Calculated properties

tetragonal rubidium magnesium zinc fluoride Rb₂MgZnF₆ [P4/mmm, tetragonal]
functional: DFT-HSE06
theoretical minimum direct band gap: 8.17 eV

rhombohedral silver bismuth sulfide AgBiS₂ [R3̄m, rhombohedral]
functional: r2SCAN+rVV10
theoretical minimum direct band gap: 1.49 eV

rhombohedral Cs₄Pb₉ intermetallic [R32, rhombohedral]
functional: DFT-HSE06
theoretical minimum direct band gap: 1.31 eV

monoclinic rubidium silver fluoride Rb₂Ag₂F₉ [Cm, monoclinic]
functional: DFT-r2SCAN
theoretical minimum direct band gap: 1.15 eV

YCu3Al4O12 [Im-3]
functional: DFT-r2SCAN
theoretical minimum direct band gap: 1.57 eV

rhombohedral CdCO₃ [R3m, rhombohedral]
functional: DFT-HSE06
theoretical minimum direct band gap: 3.31 eV

tetragonal barium mercury tin telluride BaHgSnTe₄ [I4̄, tetragonal]
functional: r2SCAN+rVV10
theoretical minimum direct band gap: 0.37 eV

tetragonal lithium zinc iron fluoride LiZnFeF₆ [P4₂nm, tetragonal]
functional: r2SCAN+U
theoretical minimum direct band gap: 3.58 eV